Simulation summary

An O atom (of a hydroxyl; neighbours In at 2.07 Å (which has 6 O), In at 2.17 Å (5 O); H at 0.979 Å; 0.98 Å from the defect) at interstitial H (charge +1; as a hydroxyl; nearest metals In at 2.5 Å, In at 2.5 Å, In at 2.7 Å, Zn at 3.0 Å and In at 3.3 Å) in amorphous In-Ga-Zn-O (In:Ga:Zn = 2:1:2) was studied in r²SCAN with a full core hole (remark: such values missed their lab check; a learned potential made the glass), where its O K-edge NEXAFS onset shift referenced to the same atom without the defect equals 1.77 eV and its E_centroid(with defect) − E_centroid(without defect) for the same atom's O K-edge absorption equals 0.93 eV.
Within r²SCAN with a full core hole, an O atom (of a hydroxyl; neighbours Ga at 1.91 Å (which has 4 O), Zn at 2.23 Å (5 O), In at 2.30 Å (6 O); H at 1.012 Å; 1.01 Å from the defect) at interstitial H (charge +1; as a hydroxyl; nearest metals Ga at 2.2 Å, Zn at 2.4 Å, Zn at 2.6 Å, Ga at 2.9 Å and In at 2.9 Å) in amorphous In-Ga-Zn oxide (In:Ga:Zn = 2:1:3) (remark: such values missed their lab check; a learned potential made the glass) is found to have an O K-edge NEXAFS onset shift referenced to the same atom without the defect of 1.72 eV and an E_centroid(with defect) − E_centroid(without defect) for the same atom's O K-edge absorption of 0.82 eV.
Within r²SCAN with a full core hole, an O atom (neighbours Ga at 1.87 Å (which has 4 O), Zn at 1.89 Å (3 O), Zn at 2.06 Å (4 O), Zn at 2.12 Å (4 O); 3.26 Å from the defect) at an O vacancy (charge +2; the missing O was bonded to 2 Ga and 2 Zn; nearest metals Zn at 1.8 Å, Zn at 2.5 Å, Ga at 2.5 Å, Ga at 2.6 Å and Zn at 3.5 Å) in low-density a-InGaZnO4 model with ρ = 5.24 g·cm⁻³ (remark: such values missed their lab check; a learned potential made the glass; includes a lasting rearrangement of the glass) is found to have an O K-edge NEXAFS onset shift referenced to the same atom without the defect of -0.02 eV and an E_centroid(with defect) − E_centroid(without defect) for the same atom's O K-edge absorption of 0.41 eV.
An O atom (neighbours Zn at 1.81 Å (which has 3 O), Ga at 1.86 Å (4 O), Zn at 1.99 Å (4 O); 2.44 Å from the defect) at an O vacancy (charge +2; the missing O was bonded to 1 Ga and 3 Zn; nearest metals Ga at 2.1 Å, Zn at 2.4 Å, Zn at 2.4 Å, Zn at 2.6 Å and Zn at 3.3 Å) in a-GaZnO (Ga:Zn = 1:2) was studied in r²SCAN with a full core hole (remark: such values missed their lab check; a learned potential made the glass; includes a lasting rearrangement of the glass), where its O K-edge NEXAFS onset shift referenced to the same atom without the defect equals -0.85 eV and its E_centroid(with defect) − E_centroid(without defect) for the same atom's O K-edge absorption equals -0.04 eV.
Within r²SCAN with a full core hole, an O atom (of a hydroxyl; neighbours In at 2.24 Å (which has 6 O), In at 2.40 Å (6 O), In at 2.47 Å (6 O); H at 0.977 Å; 0.98 Å from the defect) at interstitial H (charge +1; as a hydroxyl; nearest metals In at 2.4 Å, In at 2.6 Å, In at 2.6 Å, In at 2.8 Å and In at 2.9 Å) in amorphous In-Ga oxide (In:Ga = 3:1) (remark: such values missed their lab check; a learned potential made the glass) is found to have an O K-edge NEXAFS onset shift referenced to the same atom without the defect of 1.68 eV and an E_centroid(with defect) − E_centroid(without defect) for the same atom's O K-edge absorption of 0.88 eV.
Within r²SCAN with half a core hole, an O atom (of a hydroxyl; neighbours In at 2.26 Å (which has 6 O), In at 2.32 Å (6 O); H at 0.973 Å; 0.97 Å from the defect) at interstitial H (charge +1; as a hydroxyl; nearest metals In at 2.5 Å, Ga at 2.6 Å, In at 2.6 Å, Ga at 2.8 Å and In at 2.8 Å) in a-InGaO (In:Ga = 2:1) (remark: such values missed their lab check; a learned potential made the glass) is found to have an O K-edge NEXAFS onset shift referenced to the same atom without the defect of 1.65 eV and an E_centroid(with defect) − E_centroid(without defect) for the same atom's O K-edge absorption of 1.26 eV.
An O atom (neighbours Zn at 1.88 Å (which has 3 O), Zn at 1.99 Å (4 O), In at 2.25 Å (6 O), In at 2.53 Å (5 O); 2.4 Å from the defect) at an O vacancy (charge +2; the missing O was bonded to 1 Ga and 3 Zn; nearest metals Zn at 2.1 Å, Zn at 2.3 Å, Ga at 2.9 Å, Zn at 2.9 Å and Zn at 3.4 Å) in amorphous In-Ga-Zn-O (In:Ga:Zn = 1:1:2) was studied in LAK with a full core hole on r²SCAN geometries (remark: such values missed their lab check; a learned potential made the glass), where its O K-edge NEXAFS onset shift referenced to the same atom without the defect equals -0.13 eV and its E_centroid(with defect) − E_centroid(without defect) for the same atom's O K-edge absorption equals -0.22 eV.
An O atom (neighbours Zn at 1.98 Å (which has 4 O), Zn at 2.01 Å (4 O), Zn at 2.02 Å (4 O), Zn at 2.14 Å (4 O), Zn at 2.24 Å (4 O); 2.37 Å from the defect) at an O vacancy (charge +2; the missing O was bonded to 4 Zn; nearest metals Zn at 1.7 Å, Zn at 2.4 Å, Zn at 2.7 Å, Zn at 2.9 Å and In at 3.1 Å) in a-InZnO (In:Zn = 1:5) was studied in r²SCAN with half a core hole (remark: such values missed their lab check; a learned potential made the glass; includes a lasting rearrangement of the glass), where its O K-edge NEXAFS onset shift referenced to the same atom without the defect equals -0.24 eV and its E_centroid(with defect) − E_centroid(without defect) for the same atom's O K-edge absorption equals -0.81 eV.
An O atom (neighbours Ga at 1.88 Å (which has 4 O), In at 2.05 Å (5 O), In at 2.36 Å (7 O), In at 2.44 Å (6 O); 2.31 Å from the defect) at an O vacancy (charge +2; the missing O was bonded to 3 In and 1 Ga; nearest metals In at 2.4 Å, In at 2.4 Å, In at 2.5 Å, Ga at 2.6 Å and Ga at 2.6 Å) in amorphous In-Ga-Zn-O (In:Ga:Zn = 2:3:1) was studied in r²SCAN with half a core hole (remark: such values missed their lab check; a learned potential made the glass; includes a lasting rearrangement of the glass), where its O K-edge NEXAFS onset shift referenced to the same atom without the defect equals -0.11 eV and its E_centroid(with defect) − E_centroid(without defect) for the same atom's O K-edge absorption equals 0.00 eV.
Within r²SCAN with a full core hole, an O atom (neighbours Zn at 1.90 Å (which has 3 O), Zn at 1.97 Å (4 O), Zn at 2.02 Å (4 O), Zn at 2.05 Å (4 O); 2.74 Å from the defect) at an O vacancy (charge +2; the missing O was bonded to 1 Ga and 3 Zn; nearest metals Zn at 2.3 Å, Zn at 2.5 Å, Zn at 2.6 Å, Ga at 2.8 Å and Zn at 3.2 Å) in amorphous In-Ga-Zn-O (In:Ga:Zn = 1:3:6) (remark: such values missed their lab check; a learned potential made the glass; includes a lasting rearrangement of the glass) is found to have an O K-edge NEXAFS onset shift referenced to the same atom without the defect of 0.17 eV and an E_centroid(with defect) − E_centroid(without defect) for the same atom's O K-edge absorption of -0.09 eV.
An O atom (neighbours Zn at 1.93 Å (which has 4 O), Zn at 1.96 Å (4 O), In at 2.16 Å (6 O), Zn at 2.28 Å (5 O); 3.98 Å from the defect) at an O vacancy (charge 0; the missing O was bonded to 1 In and 3 Zn; nearest metals Zn at 1.5 Å, Zn at 1.7 Å, Zn at 1.8 Å, In at 2.8 Å and In at 2.9 Å) in a-InZnO (In:Zn = 1:2) was studied in r²SCAN with a full core hole (remark: such values missed their lab check; a learned potential made the glass), where its O K-edge NEXAFS onset shift referenced to the same atom without the defect equals -0.18 eV and its E_centroid(with defect) − E_centroid(without defect) for the same atom's O K-edge absorption equals 0.17 eV.
An O atom (neighbours In at 2.05 Å (which has 4 O), In at 2.06 Å (5 O), In at 2.15 Å (6 O); 3.3 Å from the defect) at an O vacancy (charge +2; the missing O was bonded to 4 In; nearest metals In at 2.3 Å, In at 2.5 Å, In at 2.7 Å, In at 2.8 Å and Zn at 3.1 Å) in a-InZnO (In:Zn = 1:1) was studied in r²SCAN with half a core hole (remark: such values missed their lab check; a learned potential made the glass; includes a lasting rearrangement of the glass), where its O K-edge NEXAFS onset shift referenced to the same atom without the defect equals -0.31 eV and its E_centroid(with defect) − E_centroid(without defect) for the same atom's O K-edge absorption equals 0.22 eV.
Within r²SCAN with a full core hole, an O atom (neighbours Ga at 1.82 Å (which has 4 O), Ga at 1.87 Å (4 O), Ga at 2.19 Å (5 O); 2.62 Å from the defect) at an O vacancy (charge +2; the missing O was bonded to 2 Ga and 1 Zn; nearest metals Ga at 1.6 Å, Ga at 2.4 Å, Zn at 2.7 Å, Ga at 3.0 Å and Ga at 3.5 Å) in amorphous In-Ga-Zn-O (In:Ga:Zn = 1:4:1) (remark: such values missed their lab check; a learned potential made the glass; includes a lasting rearrangement of the glass) is found to have an O K-edge NEXAFS onset shift referenced to the same atom without the defect of 0.27 eV and an E_centroid(with defect) − E_centroid(without defect) for the same atom's O K-edge absorption of 0.11 eV.
An O atom (neighbours In at 2.15 Å (which has 5 O), In at 2.19 Å (5 O), In at 2.23 Å (5 O), In at 2.62 Å (5 O); 1.94 Å from the defect) at an O vacancy (charge 0; the missing O was bonded to 4 In; nearest metals In at 2.0 Å, In at 2.1 Å, In at 2.3 Å, In at 2.4 Å and In at 3.5 Å) in amorphous In-Zn oxide (In:Zn = 5:1) was studied in r²SCAN with half a core hole (remark: such values missed their lab check; a learned potential made the glass; it may ionize in a larger cell), where its O K-edge NEXAFS onset shift referenced to the same atom without the defect equals -0.29 eV and its E_centroid(with defect) − E_centroid(without defect) for the same atom's O K-edge absorption equals -0.71 eV.
Within r²SCAN with a full core hole, an O atom (neighbours Ga at 1.95 Å (which has 4 O), Ga at 1.95 Å (4 O), In at 2.25 Å (5 O), Zn at 2.32 Å (4 O); 1.58 Å from the defect) at an O vacancy (charge +2; the missing O was bonded to 1 In, 1 Ga and 1 Zn; nearest metals Ga at 1.9 Å, Zn at 2.1 Å, In at 3.0 Å, In at 3.1 Å and In at 3.4 Å) in amorphous In-Ga-Zn-O (In:Ga:Zn = 1:2:1) (remark: such values missed their lab check; a learned potential made the glass; the structure isn't a minimum in HSE06; includes a lasting rearrangement of the glass) is found to have an O K-edge NEXAFS onset shift referenced to the same atom without the defect of 0.32 eV and an E_centroid(with defect) − E_centroid(without defect) for the same atom's O K-edge absorption of -0.42 eV.
Within LAK with a full core hole on r²SCAN geometries, an O atom (neighbours Zn at 1.87 Å (which has 3 O), Zn at 1.89 Å (4 O), Zn at 1.89 Å (4 O), Zn at 2.20 Å (5 O); 3.66 Å from the defect) at an O vacancy (charge +2; the missing O was bonded to 4 Zn; nearest metals Zn at 2.3 Å, Zn at 2.4 Å, Zn at 2.6 Å, Zn at 3.3 Å and Zn at 3.4 Å) in a-GaZnO (Ga:Zn = 1:5) (remark: such values missed their lab check; a learned potential made the glass) is found to have an O K-edge NEXAFS onset shift referenced to the same atom without the defect of -0.39 eV and an E_centroid(with defect) − E_centroid(without defect) for the same atom's O K-edge absorption of -0.13 eV.
Within r²SCAN with a full core hole, an O atom (neighbours Ga at 1.83 Å (which has 4 O), Zn at 2.04 Å (4 O), In at 2.13 Å (5 O), Zn at 2.32 Å (4 O); 2.01 Å from the defect) at an O vacancy (charge +2; the missing O was bonded to 1 In, 1 Ga and 2 Zn; nearest metals Zn at 1.9 Å, In at 2.4 Å, Zn at 2.8 Å, Ga at 2.8 Å and Ga at 3.6 Å) in amorphous In-Ga-Zn-O (In:Ga:Zn = 2:1:1) (remark: such values missed their lab check; a learned potential made the glass; includes a lasting rearrangement of the glass) is found to have an O K-edge NEXAFS onset shift referenced to the same atom without the defect of 0.59 eV and an E_centroid(with defect) − E_centroid(without defect) for the same atom's O K-edge absorption of -0.40 eV.
Within LAK with a full core hole on r²SCAN geometries, an O atom (neighbours Zn at 2.06 Å (which has 4 O), In at 2.12 Å (5 O), In at 2.16 Å (5 O), In at 2.52 Å (6 O); 1.9 Å from the defect) at an O vacancy (charge +2; the missing O was bonded to 3 In; nearest metals In at 1.9 Å, In at 2.2 Å, In at 2.5 Å, In at 3.0 Å and In at 3.2 Å) in a-InZnO (In:Zn = 2:1) (remark: such values missed their lab check; a learned potential made the glass) is found to have an O K-edge NEXAFS onset shift referenced to the same atom without the defect of -0.41 eV and an E_centroid(with defect) − E_centroid(without defect) for the same atom's O K-edge absorption of -0.01 eV.
An O atom (neighbours Ga at 1.84 Å (which has 4 O), Ga at 1.91 Å (4 O), Ga at 2.01 Å (3 O); 2.95 Å from the defect) at an O vacancy (charge 0; the missing O was bonded to 3 Ga; nearest metals Ga at 1.4 Å, Ga at 1.5 Å, Ga at 2.3 Å, Ga at 3.3 Å and Ga at 3.3 Å) in a-Ga2O3 was studied in LAK with a full core hole on r²SCAN geometries (remark: such values missed their lab check; a learned potential made the glass), where its O K-edge NEXAFS onset shift referenced to the same atom without the defect equals 0.64 eV and its E_centroid(with defect) − E_centroid(without defect) for the same atom's O K-edge absorption equals 0.19 eV.
Within LAK with a full core hole on r²SCAN geometries, an O atom (of a hydroxyl; neighbours Zn at 2.06 Å (which has 4 O), Zn at 2.07 Å (4 O), Zn at 2.12 Å (4 O); H at 0.972 Å; 0.97 Å from the defect) at interstitial H (charge +1; as a hydroxyl; nearest metals Zn at 2.3 Å, Zn at 2.4 Å, Zn at 2.5 Å, Zn at 2.8 Å and In at 3.3 Å) in amorphous In-Zn oxide (In:Zn = 1:3) (remark: such values missed their lab check; a learned potential made the glass; includes a lasting rearrangement of the glass) is found to have an O K-edge NEXAFS onset shift referenced to the same atom without the defect of 1.93 eV and an E_centroid(with defect) − E_centroid(without defect) for the same atom's O K-edge absorption of 0.48 eV.
An O atom (neighbours Ga at 1.89 Å (which has 3 O), Ga at 1.98 Å (5 O), Ga at 2.06 Å (5 O); 3.02 Å from the defect) at an O vacancy (charge 0; the missing O was bonded to 3 Ga and 1 Zn; nearest metals Ga at 1.4 Å, Ga at 1.8 Å, Zn at 2.6 Å, Ga at 2.8 Å and Ga at 3.5 Å) in a-GaZnO (Ga:Zn = 5:1) was studied in r²SCAN with half a core hole (remark: such values missed their lab check; a learned potential made the glass; includes a lasting rearrangement of the glass), where its O K-edge NEXAFS onset shift referenced to the same atom without the defect equals -0.71 eV and its E_centroid(with defect) − E_centroid(without defect) for the same atom's O K-edge absorption equals -0.24 eV.
An O atom (neighbours Ga at 1.84 Å (which has 4 O), In at 2.13 Å (5 O), In at 2.18 Å (6 O); 2.51 Å from the defect) at an O vacancy (charge 0; the missing O was bonded to 1 In and 2 Ga; nearest metals Ga at 1.5 Å, Ga at 1.7 Å, In at 2.2 Å, Ga at 3.5 Å and Ga at 3.6 Å) in a-InGaO (In:Ga = 1:5) was studied in LAK with a full core hole on r²SCAN geometries (remark: such values missed their lab check; a learned potential made the glass), where its O K-edge NEXAFS onset shift referenced to the same atom without the defect equals -0.42 eV and its E_centroid(with defect) − E_centroid(without defect) for the same atom's O K-edge absorption equals -0.17 eV.
An O atom (neighbours Ga at 1.85 Å (which has 4 O), Zn at 1.97 Å (4 O), Zn at 2.10 Å (4 O), In at 2.24 Å (6 O); 3.59 Å from the defect) at an O vacancy (charge 0; the missing O was bonded to 2 In and 2 Zn; nearest metals In at 1.8 Å, In at 1.9 Å, Zn at 2.0 Å, Zn at 2.6 Å and Ga at 3.7 Å) in amorphous In-Ga-Zn-O (In:Ga:Zn = 5:1:6) was studied in r²SCAN with half a core hole (remark: such values missed their lab check; a learned potential made the glass), where its O K-edge NEXAFS onset shift referenced to the same atom without the defect equals 0.32 eV and its E_centroid(with defect) − E_centroid(without defect) for the same atom's O K-edge absorption equals 0.05 eV.